First-principles data

Crystal, Case, Method, Remark, Result
an O vacancy near the interface of amorphous HfO2 on monolayer WS2, "3.0 Å into the amorphous HfO2 from interface 2, at a site bonded to 4 Hf", HSE06+D3(BJ), one site in one model, "net magnetic moment (spin only) in charge state +2 0.00 μB; d(Hf–Hf), shortest across the vacancy in the +2 charge state 3.39 Å"
otherwise H-covered Si(001)-2×1, "band of the bend of SiH bonded to three Si (the higher in wavenumber of 2 such; one mode per cell) at the reacting site after the step BH3(g) → BH2* + H* (at neighbouring atoms of two dimers in one row (bare Si and bare Si)), 2.4 nm² cell", rev-vdW-DF2, the product may have lower forms, harmonic vibrational frequency 652 cm⁻¹
the reaction Ir(cyclo[CCHCHCHCH])(C2H4)2* → Ir(C2H4)2* + cyclo[CCHCHCHCH]* on Ir(111), -, harmonic transition-state theory on rev-vdW-DF2, "this method missed its lab check on barriers; an adsorbate's ring lies on the surface, and has nearly left its metal; the saddle has no imaginary mode on a rigid slab; the saddle is mainly another motion than the bond's breaking", log10 k_f(200 °C) in s⁻¹ 5.3; log10 k_f(300 °C) in s⁻¹ 6.8; log10 k_f(400 °C) in s⁻¹ 7.8
substitutional S on the Se sublattice next to an adjacent V_Se in the same Se sublayer of unsupported monolayer 2H-WSe2, -, HSE06, "such sites, shapes and spins missed their lab check", "total spin magnetisation (q = 0) 0.0 μB; separation between the S atom and its closest neighbour, W, for q = 0 2.38 Å; net Bader charge of S in the 0 charge state -0.81 e; total spin magnetisation (q = -1) 1 μB; separation between the S atom and its closest neighbour, W, for q = -1 2.38 Å; net Bader charge of S in the -1 charge state -0.81 e"
w-AlN, "defect pair of Ti replacing Al and Y replacing Al, charge -1, spin 1, about Cs symmetry, nucleus: N with 2 Al at 1.81 Å, 1 Y at 2.12 Å and 1 Ti at 2.18 Å, 2.18 Å from the atom with the most spin", DD-PBE0 on HSE06 geometries, -, ¹⁴N isotropic hyperfine coupling constant -2.84 MHz; nitrogen-14 anisotropic hyperfine parameter (A∥ − a)/2 -0.52 MHz; quadrupolar coupling constant C_Q for nitrogen-14 -1.29 MHz; net unpaired spin inside the atomic Voronoi polyhedron 0.055 electrons
baddeleyite-type HfO2, "defect pair of Mg replacing Hf and W replacing Hf, charge -1, spin 1/2, about C1 symmetry, nucleus: W with 7 O at 1.86 to 2.22 Å, part of the defect and with the most spin", DD-PBE0 on HSE06 geometries, -, net unpaired spin inside the atomic Voronoi polyhedron 0.754 electrons
HfF4 surface with (-111) orientation, "ligand transfer F* + Hacac → acac* + HF, which hands acac to a top Hf atom (originally bonded to 6 F), 1.78 nm² cell", ωB97M-V//r2SCAN+rVV10, r2SCAN+rVV10 missed its lab check on barriers, "activation energy from the adsorbed state 0.91 eV; ΔE_TS (relative to the separated reactants) -0.80 eV; activation energy of the reverse reaction, measured from the adsorbed products 0.63 eV"
gaseous Rh(allyl)(CO)3, name: (allyl)tricarbonylrhodium, G0W0@ωB97X-D3(BJ)//ωB97X-D3(BJ), not checked against measurements, "BE of occupied level 19 (levels counted from the highest, degeneracies grouped) 34.8 eV"